Simulation summary

DFT-LDA run on Cd2SeTe [P4/nmm], +3% [100] uniaxial strain, lateral dimensions fixed finished: DOS near EF (about ±0.2 eV) = 0.435 states/eV per atom
HSE06 hybrid DFT run on ScVCr2O6 [R3] (remark: not the ground state) finished: total magnetic moment per atom = 0.80 Bohr magnetons per atom
DFT (PBEsol) run on MgPb3TeS2Se [P1] finished: volume per atom = 26.4 A^3/atom
DFT (PBEsol) run on Pb8Si7C [R3m] finished: volume per atom = 28.0 A^3/atom
r2SCAN+D3(BJ) run on C12H12N2Te2 [P-1], at 8 GPa finished: largest N–ligand distance in the first coordination shell = 1.330 Å, ΔV/V0 = -23.99 %
r2SCAN meta-GGA run on MnTiCl6 [R-3], [11-20]–[0001] shear strain: +2.25% finished: total magnetic moment per atom = 0.62 Bohr magnetons per atom
MACE-MPA-0 (machine-learned potential) run on Mg2AgAuSe4 [Cmmm] finished: volume per atom = 24.3 A^3/atom
LAK run on LaIr2Zn2 [I4/mmm] finished: DOS near EF (about ±0.2 eV) = 0.491 states/eV per atom
r2SCAN+rVV10 run on C10H14FeN4O12 [P-1] finished: frequency of the lowest Γ-point optical mode (negative values denote imaginary frequencies) = 67.26 cm⁻¹
DFT-LDA run on BePb3S4 [I-42m] finished: computed band gap = 0.23 eV
PET-OMAD-S (machine-learned potential) run on Be2Sn2P3Bi [C2] finished: volume per atom = 21.7 A^3/atom
DFT-LDA run on TiTa5Ge3 [R3], +1.6% biaxial strain in the (0001) plane, other dimensions held finished: DOS near EF (about ±0.2 eV) = 0.483 states/eV per atom
DFT (PBEsol) run on PdTl2F5 [P4/mmm] finished: DOS near EF (about ±0.2 eV) = 0.067 states/eV per atom
vdW-DF-C09 run on MgZn7O8 [Cm], (100) in-plane biaxial strain of -1.6% finished: electron band mass = 0.19 mₑ
MACE-MPA-0 (machine-learned potential) run on Ti2SiCrC4 [P3m1] finished: Voigt–Reuss–Hill shear modulus = 52.07 GPa, E_VRH = 138.7 GPa, elastic modulus C11 = 240.2 GPa, elastic modulus C12 = 127.8 GPa, elastic modulus C13 = 97.47 GPa, elastic modulus C33 = 154.6 GPa
PET-OMat-S (machine-learned potential) run on MnCo2Pt9 [P4/mmm] finished: Voigt–Reuss–Hill shear modulus = 76.72 GPa, E_VRH = 204.8 GPa, elastic modulus C11 = 276.1 GPa, elastic modulus C12 = 173.7 GPa, elastic modulus C13 = 170.5 GPa, elastic modulus C33 = 275.6 GPa